crystal, space group, case, theory, remark, result
4H-SiC, "P6_3mc, No. 186", "pair made of a boron substitutional on silicon and a magnesium substitutional on silicon, 4H polytype, charge 0, C1 symmetry, local vibrational mode: the highest of 3, mostly of atoms other than the defect's B, in a phonon gap", r²SCAN, "its lab check passed, but had no case like this; the ground state's spin is unsure", ¹¹B→¹⁰B isotope shift of the harmonic frequency for the defect's B atom 2.9 cm-1
"AlN:Zn,Ge (25 and 25 cat%, respectively), layered hexagonal structure with the layers fixed flat", -, "stress-free, one quasi-random Al24Zn12Ge12N48 cell", r2SCAN+rVV10, -, Al effective coordination number 4.2; average first-shell bond length of Al 1.931 Å; Zn effective coordination number 4.1; average first-shell bond length of Zn 2.046 Å; Ge effective coordination number 3.9; average first-shell bond length of Ge 1.896 Å
Ni at the Σ7 (111) twist grain boundary in fcc Cu, -, one solute atom per 1.16 nm², r²SCAN, not checked against measurements, "surface segregation energy from a substitutional site in bulk Cu, solute at its most stable site on either fracture surface (negative if bound) 0.03 eV"
"initially bare W(110), after adsorbing 7.1 S per nm²", -, "reaction 1/2 S2(g) → S(surface), 0.85 nm² cell", r2SCAN+rVV10, this method missed its lab check, "coverage-averaged reaction energy, 0 → this coverage -3.90 eV; mean ΔE_rxn from 4.7 nm⁻² up to this coverage -3.56 eV"